Calculated properties

crystal  space group  case  functional  remark  result
HfZrO4  Pc  Al on Zr's site next to Ta on Hf's site, polar orthorhombic phase, Hf and Zr in alternate (001) planes, charge -2  r2SCAN  -  net Bader charge of one oxygen atom located 4.2 Å from the centre of the defect -1.29 e; net Bader charge of one zirconium atom located 4.5 Å from the centre of the defect 2.66 e
amorphous GaZnO_x (Ga/Zn = 5/1)  -  O atom (bonded to 3 Ga; 3.17 Å from the defect) at interstitial H (charge -1; as H on metal; nearest metals Ga at 1.5 Å, Zn at 2.2 Å, Ga at 2.7 Å, Ga at 3.0 Å and Ga at 3.3 Å)  r2SCAN  such values missed their lab check; a learned potential made the glass; usually not the lowest form at this charge; includes a lasting rearrangement of the glass  C_Q(¹⁷O) 4.20 MHz; ηQ 0.74